Calculations on the band of the Hf-N stretch of NH2 bonded to Hf (mixed with the antisymmetric Al-N stretch of NH bonded to three Al; one mode per cell) at the reacting site before the step N-H* + N-Hf(NH2)3* → (N)2Hf(NH2)2* + NH3 (earlier: HfCl4 binds at N-H and loses Cl as HCl, then NH3 replaces the grafted group's Cl with NH2, releasing HCl (three times)) on AlN(10-10), with one NH2 on each top Al and one H on each top N (0.9 nm² cell) with r2SCAN+rVV10 (remark: less sure, as it couples to atoms that were held) yield a vibrational frequency in the harmonic approximation of 572 cm⁻¹. With hybrid DFT (HSE06), we obtain for an O dangling bond (backed by one Si) with added H near the interface of SiO2 on Si(110) (model 2) (3.6 Å into the amorphous SiO2 from interface 2) (remark: one site in one model; a lower structure may be missing; this method missed its lab check) a BE relative to gas-phase atomic H (E<sub>F</sub> − E<sub>V</sub> = 0 in Si, positive = favorable binding) of 5.17 eV, a dissociation energy to release a free H atom with the Fermi level at midgap of Si (positive if bound) of 4.60 eV and a H binding energy with respect to the isolated atom, Fermi energy at the conduction-band edge of Si (positive if binding is favourable) of 4.04 eV.